First-principles data

Task: estimate the r2SCAN result for ZnIr4CrV2 (#123).
Answer: largest atomic moment 2.80 μB, magnetisation 0.00 T, size of the spin polarisation at Fermi level 0.0 % and lead of parallel spins over the best other order -36 meV per magnetic atom

Q: What does r2SCAN give for Ni2BaS3 (#63) (remark: the magnetic order is undecided)?
A: The largest atomic moment is 0.27 μB, the magnetisation is 0.00 T, the size of the spin polarisation at Fermi level is 0.0 % and the lead of parallel spins over the best other order is -0.8 meV per magnetic atom.

Q: What does r2SCAN give for Mn2LuS4 (#227)?
A: The largest atomic moment is 4.15 μB, the magnetisation is 0.70 T, the size of the spin polarisation at Fermi level is 100 % and the lead of parallel spins over the best other order is 41 meV per magnetic atom.

Task: estimate the r²SCAN+U result for hollandite Cr4RbO8.
Answer: largest atomic moment 2.01 μB, magnetisation 0.73 T, size of the spin polarisation at Fermi level 100 % and lead of parallel spins over the best other order 14 meV per magnetic atom

Q: What does r²SCAN+U give for NiAgKF5 (#47)?
A: The largest atomic moment is 0.91 μB, the magnetisation is 0.00 T and the lead of parallel spins over the best other order is -83 meV per magnetic atom.

Q: What does r2SCAN give for ZnNiMn2As2 (#5)?
A: The largest atomic moment is 4.01 μB, the magnetisation is 0.00 T, the size of the spin polarisation at Fermi level is 0.0 % and the lead of parallel spins over the best other order is -54 meV per magnetic atom.

Task: estimate the r2SCAN result for Y3ScH4 (P-43m).
Answer: largest atomic moment 0.07 μB, magnetisation 0.11 T, size of the spin polarisation at Fermi level 2 % and lead of parallel spins over the best other order 8 meV per magnetic atom

Task: estimate the r²SCAN+U result for FeMnLu2O6 (#14) (remark: the magnetic order is undecided).
Answer: largest atomic moment 3.89 μB, magnetisation 0.00 T and lead of parallel spins over the best other order -82 meV per magnetic atom